First-principles data

Within r²SCAN with semicore states, an In atom (bonded to 5 O at 2.07 to 2.20 Å) in low-density non-crystalline InGaZnO4 (mass density 5.53 g/cm³) (defect-free, quenched sample 5) (remark: such values missed their lab check, which had only other elements; a learned potential made the glass) is found to have a ¹¹⁵In quadrupole coupling C_Q (eQV_zz/h) of 189 MHz.
Within LAK on r²SCAN geometries, an In atom (bonded to 6 O; to 5 O without the defect; 3.78 Å from the defect) at interstitial H (charge -1; as H on metal; nearest metals In at 1.9 Å, In at 2.0 Å, In at 2.8 Å, In at 2.8 Å and In at 3.1 Å) in amorphous form of In2O3 (remark: such values missed their lab check, which had only other elements; a learned potential made the glass; usually not the lowest form at this charge; includes a lasting rearrangement of the glass) is found to have a ¹¹⁵In quadrupole coupling C_Q (eQV_zz/h) of 127 MHz.